Crystal  Space group  System  Functional  Remark  Result
Ge$_4$NbRu$_5$  P4/mmm, No. 123  -  r²SCAN  -  DOS near E$_F$ (about ±0.2 eV) 0.408 states/eV per atom
C$_4$MoV$_3$  P4/mmm, No. 123  cell parameters taken from V$_3$CrC$_4$  HSE06  -  elastic modulus C$_{33}$ 972.5 GPa; elastic modulus C$_{44}$ 234.3 GPa; Hill-averaged Poisson ratio 0.235; v$_L$ (polycrystal) 10.82 km/s; transverse wave speed c$_T$ in a polycrystalline solid 6.369 km/s; Debye characteristic temperature from elastic data 1029 K
La$_2$Se$_7$Zr$_2$  Fd-3m, No. 227  -  GGA-PBEsol  -  hole effective mass m$_h$* harmonically averaged over directions 0.218 m_e
Cd$_2$Pb$_3$Se$_5$  R-3m, No. 166  -1% [11-20] uniaxial strain  HSE06  -  calculated E$_g$ (direct) 0.985 eV; energy difference ΔE with respect to the unstrained lattice 0.554 meV atom⁻¹; uniaxial stress (+ tensile, − compressive) -0.617 GPa
Cd6S5Te  R3  -  PET-OMat-S (machine-learned potential)  -  B$_0$ 49 GPa
CrLiSe$_2$  P-3m1, No. 164  -  HSE06  -  net spin moment 0.8 μB per atom
Ge$_5$Te$_6$  R-3m, No. 166  -  LDA  doubtful: it includes the strain energy of another functional's geometry  ΔE$_f$ -0.1 eV per atom
BO$_5$PPb  P3$_1$21, No. 152  (10-10)-plane biaxial strain: -1.2%  r²SCAN  -  strong-absorption onset (α = 10 μm⁻¹) 5.560 eV; reflectivity at 589 nm 9.443 %; refractive index at a wavelength of 589 nm 1.887; absorption index k at 589 nm 0.000; refractive index at a wavelength of 193 nm 2.395; absorption index k at 193 nm 0.498